According to PBE+D3(BJ), Hg2PBr (R3m) (+3% biaxial strain in the (0001) plane, other dimensions held) has a mean NN distance of 2.606 Å, a shortest P nearest-neighbour distance of 2.443 Å and a maximum first-shell P–neighbour separation r_max of 2.580 Å.

According to GGA-PBE, rhombohedral ordered HgTe0.5S0.5 (R-3m) (on the lattice of Pb2TeS) has a mean NN distance of 3.094 Å and an avg. NN distance at the Hg site (6 neighbors) of 3.145 Å.

According to GGA-PBE, MgTiAgTl (F-43m) (on the lattice of MgHfAgTl) has a mean NN distance of 3.010 Å and an avg. NN distance at the Ti site (8 neighbors) of 3.010 Å.

At the GGA-PBE level, a sheet of HfS2 shows a mean NN distance of 2.555 Å, a height difference Δz between the highest and lowest atoms of 2.889 Å, a cell parameter a of 3.651 Å and an avg. NN distance at the Hf site (6 neighbors) of 2.555 Å.

At the GGA-PBE level, ZrTi3O8 (C222) (+3.6% shear strain between [100] and [010]) (remark: doubtful: the cells may differ in a second way, such as a distortion that only some of them made, so their differences needn't come from the stated change) shows a mean NN distance of 1.932 Å.

According to GGA-PBE, orthorhombic ordered Si0.5Ge0.5 (Imm2) (on the lattice of SiSn) has a mean NN distance of 2.575 Å and an avg. NN distance at the Ge site (4 neighbors) of 2.651 Å.

According to GGA-PBEsol, a sheet of WS2 (+0.5% biaxial strain in its plane) has a mean NN distance of 2.403 Å, a height difference Δz between the highest and lowest atoms of 3.124 Å, a shortest W nearest-neighbour distance of 2.403 Å and a maximum first-shell W–neighbour separation r_max of 2.403 Å.

At the GGA-PBE level, Lu2ScMg9 (P-3m1) (on the lattice of Lu2ScTl9) shows a mean NN distance of 3.322 Å and an avg. NN distance at the Mg site (12 neighbors) of 3.348 Å.

At the GGA-PBEsol level, tetragonal Li2La2Ti3O10 (lithium lanthanum titanium oxide) (I4/mmm) (+2% biaxial strain in the (110) plane, other dimensions held) shows a mean NN distance of 1.995 Å, a shortest Ti nearest-neighbour distance of 1.785 Å and a maximum first-shell Ti–neighbour separation r_max of 1.979 Å.

At the GGA-PBE level, tetragonal ordered Ga0.8Al0.2As (I-4m2) (on the lattice of Ga4AlP5) shows a mean NN distance of 2.383 Å and an avg. NN distance at the As site (4 neighbors) of 2.385 Å.

According to GGA-PBE, trigonal MnAs2O6 (P-31m) (-2.4% uniaxial strain along [11-20], other dimensions held) has a mean NN distance of 1.887 Å, a shortest As nearest-neighbour distance of 1.846 Å and a maximum first-shell As–neighbour separation r_max of 1.863 Å.

According to GGA-PBEsol, CuPt-ordered GaP0.5As0.5 (on the lattice of Al2PAs) has a mean NN distance of 2.390 Å and an avg. NN distance at the Ga site (4 neighbors) of 2.415 Å.

According to GGA-PBEsol, Sn3SiO8 (Immm) (+2.25% biaxial strain in the (001) plane, other dimensions held) has a mean NN distance of 1.927 Å, a shortest O nearest-neighbour distance of 1.844 Å and a maximum first-shell O–neighbour separation r_max of 2.084 Å.

According to GGA-PBE, rhombohedral ordered Ge2.5Si0.5N4 (R-3m) (+2.25% biaxial strain in the (11-20) plane, other dimensions held) has a mean NN distance of 1.962 Å, a shortest Si nearest-neighbour distance of 1.958 Å and a maximum first-shell Si–neighbour separation r_max of 1.970 Å.

According to rev-vdW-DF2, trigonal ordered WSe0.25Te1.75 (P3m1) (-3% uniaxial strain along [1-100], other dimensions held) has a mean NN distance of 2.687 Å, a shortest Te nearest-neighbour distance of 2.712 Å and a maximum first-shell Te–neighbour separation r_max of 2.736 Å.

According to GGA-PBE, orthorhombic Pt2Pd4GeSi2 (Amm2) (+1.6% uniaxial strain along [001], other dimensions held) has a mean NN distance of 2.474 Å, a shortest Pt nearest-neighbour distance of 2.388 Å and a maximum first-shell Pt–neighbour separation r_max of 3.200 Å.

At the GGA-PBE level, trigonal Ge2Sn (P3m1) (-2.25% biaxial strain in the (0001) plane, other dimensions held) shows a mean NN distance of 2.565 Å, a shortest Ge nearest-neighbour distance of 2.503 Å and a maximum first-shell Ge–neighbour separation r_max of 2.677 Å.

At the GGA-PBEsol level, monoclinic ordered Ta0.5Nb0.5C (Cm) (+1% uniaxial strain along [001], other dimensions held) shows a mean NN distance of 2.220 Å, a shortest C nearest-neighbour distance of 2.212 Å and a maximum first-shell C–neighbour separation r_max of 2.253 Å.

At the GGA-PBE level, orthorhombic intermetallic Nb2CoNi (Pmmm) (on the lattice of Mo2CoNi) shows a mean NN distance of 2.624 Å and an avg. NN distance at the Nb site (12 neighbors) of 2.643 Å.

At the r2SCAN+D3(BJ) level, monoclinic In3Ga3S2Se4 (Cm) (-3% uniaxial strain along [100], other dimensions held) shows a mean NN distance of 2.467 Å, a shortest Se nearest-neighbour distance of 2.429 Å and a maximum first-shell Se–neighbour separation r_max of 2.626 Å.

According to GGA-PBE, cubic ordered Zn0.25Cd0.75O (P-43m) (+1% biaxial strain in the (111) plane, other dimensions held) has a mean NN distance of 2.107 Å, a shortest Zn nearest-neighbour distance of 2.026 Å and a maximum first-shell Zn–neighbour separation r_max of 2.029 Å.

According to GGA-PBEsol, trigonal Cd3MgSe3Te (P3m1) (+1.5% uniaxial strain along [11-20], other dimensions held) has a mean NN distance of 2.647 Å, a shortest Te nearest-neighbour distance of 2.745 Å and a maximum first-shell Te–neighbour separation r_max of 2.817 Å.

According to GGA-PBEsol, TaNbO5 (Pmm2) (+3.6% shear strain between [010] and [100]) has a mean NN distance of 1.884 Å, a shortest Ta nearest-neighbour distance of 1.868 Å and a maximum first-shell Ta–neighbour separation r_max of 2.186 Å.

According to r²SCAN, tetragonal Co2Pt3Si10 (cobalt platinum silicide) (I4/mmm) (+2.4% biaxial strain in the (001) plane, other dimensions held) has a mean NN distance of 2.412 Å, a shortest Si nearest-neighbour distance of 2.355 Å and a maximum first-shell Si–neighbour separation r_max of 2.795 Å.

At the GGA-PBEsol level, tetragonal BaCaTi2O6 (barium calcium titanium oxide) (I-42m) (+3.6% biaxial strain in the (100) plane, other dimensions held) shows a mean NN distance of 2.131 Å, a shortest O nearest-neighbour distance of 1.984 Å and a maximum first-shell O–neighbour separation r_max of 2.040 Å.

According to GGA-PBE, cubic AlCNi3 (Pm-3m) (-2.25% biaxial strain in the (001) plane, other dimensions held) has a mean NN distance of 2.006 Å, a shortest Ni nearest-neighbour distance of 1.844 Å and a maximum first-shell Ni–neighbour separation r_max of 1.887 Å.

At the r²SCAN level, cubic Y4Sb2Te3 (P-43m) (on the lattice of Y4As2Te3) shows a mean NN distance of 3.000 Å and an avg. NN distance at the Sb site (4 neighbors) of 3.032 Å.

According to GGA-PBEsol, cubic InN (indium nitride) (F-43m) (-2.4% biaxial strain in the (001) plane, other dimensions held) has a mean NN distance of 2.122 Å, a shortest N nearest-neighbour distance of 2.122 Å and a maximum first-shell N–neighbour separation r_max of 2.122 Å.

According to GGA-PBEsol, a 2D form of HfPt3Se8 (hafnium platinum selenide) (+1.6% biaxial strain in its plane) has a mean NN distance of 2.525 Å, a height difference Δz between the highest and lowest atoms of 3.118 Å, a shortest Hf nearest-neighbour distance of 2.668 Å and a maximum first-shell Hf–neighbour separation r_max of 2.675 Å.

According to GGA-PBEsol, rhombohedral intermetallic MnRu4 (R-3m) (on the lattice of MnFe4) has a mean NN distance of 2.365 Å and an avg. NN distance at the Ru site (12 neighbors) of 2.425 Å.

At the GGA-PBEsol level, Ga4AlPAs4 (Cm) (+2.25% biaxial strain in the (001) plane, other dimensions held) shows a mean NN distance of 2.446 Å, a shortest Al nearest-neighbour distance of 2.478 Å and a maximum first-shell Al–neighbour separation r_max of 2.490 Å.

At the GGA-PBEsol level, a 2D form of GeSnSSe3 (on the lattice of TiSnSSe3) shows a mean NN distance of 2.543 Å, a height difference Δz between the highest and lowest atoms of 3.172 Å and an avg. NN distance at the Ge site (6 neighbors) of 2.533 Å.